## Ti4SiC3 in P63/mmc
r²SCAN results
shear modulus: 161 GPa
Young's modulus: 384 GPa

## Pb7Sb2F20 in P-1
r2SCAN+rVV10 results
shear modulus: 19 GPa
Young's modulus: 51 GPa